crystal  theory  remark  distance to the closest Zn atom at the energetically most favorable site [Å]  perpendicular height over the clean surface's highest atom, in the most favorable site [Å]  q_Bader at the most stable adsorption site [e]  unsigned Hirshfeld spin moment of the adatom in its ground-state adsorption site [μB]
a single Cu adatom on two layers of pseudomorphic Zn on Cu(111)  r2SCAN+rVV10  the adatom is metastable, as it's lower once it enters or rearranges the surface; the added element's arrangement is assumed  2.32  1.56  -0.02  0.00